1. CsSCN in Pnma, No. 62: r²SCAN ν_iso 0.333, C11 19.0 GPa, C12 6.9 GPa, C13 14.4 GPa, C33 27.6 GPa, C44 2.6 GPa